Calculated properties

Within binary-encounter-Bethe (BEB) theory on Hartree-Fock orbitals with an ωB97M-V threshold, gaseous FeCpCl (name: chloro(cyclopentadienyl)iron) (remark: not checked against measurements; Hartree-Fock's electronic state may differ from DFT's) is found to have a total electron-impact ionization cross section at the peak of 16.3 Å² and an energy of the electron-impact ionisation cross-section maximum of 76 eV. gaseous Se(OH)(OEt) (name: ethoxo(hydroxo)selenium) was studied in binary-encounter-Bethe (BEB) theory on Hartree-Fock orbitals with an ωB97M-V threshold (remark: not checked against measurements), where its total electron-impact ionization cross section at the peak equals 12.1 Å² and its energy of the electron-impact ionisation cross-section maximum equals 80 eV. gaseous TaF4(NCO) (name: tetrafluoro(isocyanato)tantalum) was studied in binary-encounter-Bethe (BEB) theory on Hartree-Fock orbitals with an ωB97M-V threshold (remark: not checked against measurements; Hartree-Fock's electronic state may differ from DFT's), where its total electron-impact ionization cross section at the peak equals 10.4 Å² and its energy of the electron-impact ionisation cross-section maximum equals 116 eV. Within binary-encounter-Bethe (BEB) theory on Hartree-Fock orbitals with an ωB97M-V threshold, gaseous Cu(NMe2) (name: (dimethylamido)copper) (remark: not checked against measurements; Hartree-Fock's electronic state may differ from DFT's) is found to have a total electron-impact ionization cross section at the peak of 11.3 Å² and an energy of the electron-impact ionisation cross-section maximum of 87 eV. Within binary-encounter-Bethe (BEB) theory on Hartree-Fock orbitals with an ωB97M-V threshold, gaseous ZnS (name: zinc monosulfide) (remark: not checked against measurements) is found to have a total electron-impact ionization cross section at the peak of 8.22 Å² and an energy of the electron-impact ionisation cross-section maximum of 54 eV. gaseous ZrCl4(OH2) (name: aquatetrachlorozirconium) was studied in binary-encounter-Bethe (BEB) theory on Hartree-Fock orbitals with an ωB97M-V threshold (remark: not checked against measurements; Hartree-Fock's electronic state may differ from DFT's), where its total electron-impact ionization cross section at the peak equals 17.9 Å² and its energy of the electron-impact ionisation cross-section maximum equals 74 eV. Within binary-encounter-Bethe (BEB) theory on Hartree-Fock orbitals with an ωB97M-V threshold, gaseous Al(SiH3)Cl (name: chloro(silyl)aluminium) (remark: not checked against measurements) is found to have a total electron-impact ionization cross section at the peak of 11.2 Å² and an energy of the electron-impact ionisation cross-section maximum of 58 eV. Within binary-encounter-Bethe (BEB) theory on Hartree-Fock orbitals with an ωB97M-V threshold, gaseous Si(O)H2 (name: dihydridooxosilicon) is found to have a total electron-impact ionization cross section at the peak of 5.23 Å². gaseous VH3 (name: vanadium trihydride) was studied in binary-encounter-Bethe (BEB) theory on Hartree-Fock orbitals with an ωB97M-V threshold (remark: not checked against measurements; its ionization threshold is unsure; Hartree-Fock's electronic state may differ from DFT's), where its total electron-impact ionization cross section at the peak equals 5.54 Å² and its energy of the electron-impact ionisation cross-section maximum equals 62 eV. Within binary-encounter-Bethe (BEB) theory on Hartree-Fock orbitals with an ωB97M-V threshold, gaseous MoO2ClI (name: chloroiododioxomolybdenum) (remark: not checked against measurements; Hartree-Fock's electronic state may differ from DFT's) is found to have a total electron-impact ionization cross section at the peak of 13.4 Å² and an energy of the electron-impact ionisation cross-section maximum of 76 eV. Within binary-encounter-Bethe (BEB) theory on Hartree-Fock orbitals with an ωB97M-V threshold, gaseous CF3CH=CHCF3 (name: (E)-1,1,1,4,4,4-hexafluoro-2-butene) is found to have a total electron-impact ionization cross section at the peak of 11.5 Å². gaseous Ir(allyl)(CO) (name: (allyl)(carbonyl)iridium) was studied in binary-encounter-Bethe (BEB) theory on Hartree-Fock orbitals with an ωB97M-V threshold (remark: not checked against measurements; Hartree-Fock's electronic state may differ from DFT's), where its total electron-impact ionization cross section at the peak equals 16.8 Å² and its energy of the electron-impact ionisation cross-section maximum equals 76 eV. Within binary-encounter-Bethe (BEB) theory on Hartree-Fock orbitals with an ωB97M-V threshold, gaseous SiH2F(NsBu2) (name: (di-sec-butylamino)fluorosilane) (remark: not checked against measurements) is found to have a total electron-impact ionization cross section at the peak of 26.6 Å² and an energy of the electron-impact ionisation cross-section maximum of 78 eV. Within binary-encounter-Bethe (BEB) theory on Hartree-Fock orbitals with an ωB97M-V threshold, gaseous Nb(O)Me2 (name: dimethyloxoniobium) (remark: not checked against measurements; Hartree-Fock's electronic state may differ from DFT's) is found to have a total electron-impact ionization cross section at the peak of 12.0 Å² and an energy of the electron-impact ionisation cross-section maximum of 76 eV. Within binary-encounter-Bethe (BEB) theory on Hartree-Fock orbitals with an ωB97M-V threshold, gaseous AlMe(NMe3) (name: methyl(trimethylamine)aluminium) (remark: not checked against measurements) is found to have a total electron-impact ionization cross section at the peak of 17.5 Å² and an energy of the electron-impact ionisation cross-section maximum of 66 eV. Within binary-encounter-Bethe (BEB) theory on Hartree-Fock orbitals with an ωB97M-V threshold, gaseous BCl2(OEt) (name: dichloro(ethoxy)borane) (remark: not checked against measurements) is found to have a total electron-impact ionization cross section at the peak of 13.8 Å² and an energy of the electron-impact ionisation cross-section maximum of 78 eV.